Simulation summary

formula & space group & functional & remark & electron effective mass m* [mₑ] \\
\hline
LuSi$_{2}$TaO$_{8}$ & I$\bar{4}$m2, #119 & r2SCAN meta-GGA & - & 2.02 \\
AuCdAlS$_{3}$ & Cm, #8 & r2SCAN+SOC & - & 0.20 \\
BaCa2Bi2 & P-3m1 & DFT-LDA & - & 0.46 \\
Be2Cd3S3Se2 & R3m & r2SCAN meta-GGA & - & 0.20 \\
Cs4AuAgAs2 & C2/m & DFT (PBEsol) & - & 0.36 \\
ordered K$_{0.5}$Rb$_{1.5}$ZnSe$_{2}$ & Cm, #8 & r2SCAN+D3(BJ) & - & 0.25 \\
TaIrGe & F-43m & DFT (PBEsol) & - & 0.27 \\
Zn$_{2}$CdC$_{3}$N$_{6}$ & C2/m, #12 & MS-B86bl & doubtful & 0.62 \\
AuAlS2 & P2/c & DFT (PBEsol) & - & 0.25 \\
Ca3BAsO3 & P63/mmc & DFT (PBEsol) & - & 0.26 \\
Sr$_{3}$MgCo$_{2}$O$_{6}$ & C2, #5 & r2SCAN meta-GGA & not the ground state & 0.71 \\
ordered Mg$_{0.5}$Hg$_{0.5}$S & R$\bar{3}$m, #166 & DFT (PBEsol) & doubtful & 0.27 \\
Li$_{2}$RuZnC$_{6}$N$_{6}$ & Fm$\bar{3}$m, #225 & r2SCAN meta-GGA & - & 0.82 \\
YScAu$_{2}$O$_{6}$ & P2/m, #10 & AM05 & doubtful: the gap is so narrow that the bands may be inverted & 2.98 \\
LiCd$_{2}$GaS$_{4}$ & I$\bar{4}$2m, #121 & r2SCAN meta-GGA & - & 0.23 \\
lithium thioindate (LiInS$_{2}$) & R$\bar{3}$m, #166 & r2SCAN meta-GGA & - & 0.48 \\